Within PW91, a sheet of PtO2 (-1.6% biaxial strain in its plane) is found to have a calculated minimum direct band gap of 2.136 eV.
Within PW91, a 2D sheet of PtSe2 (platinum(IV) selenide) is found to have a calculated minimum direct band gap of 1.583 eV.
Within HSE06, a 2D sheet of GaAl2InSe6 is found to have a calculated minimum direct band gap of 1.346 eV.
Within HSE06, WZ gallium(III) arsenide is found to have a calculated minimum direct band gap of 1.018 eV. As measured, GaAs (F-43m) has a band gap of 1.43 eV (bulk).
B3NP2 (Imm2) was studied in PBE, where its calculated minimum direct band gap equals 1.039 eV.
A 2D sheet of MoS2 (molybdenum(IV) sulfide) (uniaxial ε = +1.5% along the shortest lattice translation) was studied in GFN1-xTB (tight binding), where its calculated minimum direct band gap equals 1.354 eV.
Within PBE, B2NP (R3m) is found to have a calculated minimum direct band gap of 1.381 eV.
CsPbCl3 (R3m) (+1% biaxial strain in the (0001) plane) was studied in HSE06@PBE, where its calculated minimum direct band gap equals 2.455 eV.
Within GW (G0W0@LDA), KNbO3 (potassium niobium oxide) (Amm2) (uniaxial [100] strain of +2%) is found to have a calculated minimum direct band gap of 4.306 eV.
PbCd2SSe2 (Imm2) was studied in PBE, where its calculated minimum direct band gap equals 1.722 eV.
titania (anatase) was studied in GW (G0W0@PBEsol), where its calculated minimum direct band gap equals 3.958 eV. When it is measured, the smallest direct gap is 3.5 eV (anatase).
Within GW (G0W0@PBE), AlBN2 (P3m1) (under +2.25% shear between [1-100] and [11-20]) is found to have a calculated minimum direct band gap of 6.441 eV.
coccinite (mercury(II) iodide) was studied in PBEsol0, where its calculated minimum direct band gap equals 2.572 eV. In the lab, HgI2 (P42/nmc) shows a band gap of 2.1 eV (red tetragonal, 300 K).
Within PBE0, BaSrHf2O6 (Cmmm) is found to have a calculated minimum direct band gap of 6.138 eV.
wurtzite carborundum (wurtzite-type initial configuration) was studied in HSE06@PBE, where its calculated minimum direct band gap equals 5.043 eV. In experiments on SiC (3C, F-43m), the smallest direct gap is 6.0 eV (298 K).
Within PBEsol0, Sc3Y2N5 (I4/mmm) (remark: doubtful: the step to a band edge, which was taken from another method's bands, may not hold here) is found to have a calculated minimum direct band gap of 1.692 eV.
rhombohedral LaGaO3 (R-3c) (+1.5% uniaxial strain along [0001]) was studied in HSE06, where its calculated minimum direct band gap equals 5.172 eV. In the lab, unstrained LaGaO3 (orthorhombic perovskite, Pnma) shows a band gap of 4.4 eV.
AlGa2Sb3 (Imm2) was studied in HSE06@PBE, where its calculated minimum direct band gap equals 1.138 eV.
SnC (tin monocarbide) (P6_3mc) was studied in HSE06@PBE, where its calculated minimum direct band gap equals 1.596 eV.
Na2MgSe2 (Ibam) (+1.2% uniaxial strain along [001]) was studied in PBE0, where its calculated minimum direct band gap equals 3.783 eV.
Within PW91, MoW2O9 (Cmmm) (biaxially strained by -4.5% in the (001) plane) is found to have a calculated minimum direct band gap of 1.128 eV.
Within GW (G0W0@PBE), InF3 (Pm-3m) is found to have a calculated minimum direct band gap of 7.707 eV. In experiments on InF3 (R-3c), the band gap is 8.2 eV.
Within PBE, ZnF2 (zinc difluoride) (Fm-3m) is found to have a calculated minimum direct band gap of 3.995 eV. When ZnF2 (P42/mnm) is measured, the band gap is 7.0 eV.
GeSi5 (P3m1) was studied in PBEsol, where its calculated minimum direct band gap equals 1.357 eV.